Computed values

CdCo3V4O12 (Im-3) | DFT (r2SCAN) | formation energy from the elements -2.04 eV/atom
Ba2ZnMoO6 (No. 225) | RPA@r2SCAN | formation energy from the elements -2.57 eV/atom